When a C atom (bonded to 2 H and 2 C; C-C 1.50 to 1.52 Å) of intact adsorbed Ru(EtCp)2 on clean RuAl(110) (at a coverage of 1.00/nm²) is calculated with PBEsol ΔSCF on r2SCAN+rVV10 geometries (remark: not checked against measurements; partly dissociated, with a bond stretched by over 18%; at best metastable, as a reacted form is lower), the core-level C 1s binding-energy shift (relative to C bonded to 2 H and 2 C in gaseous Ru(EtCp)2, after adding the adsorbate-free surface's work function) is -0.56 eV.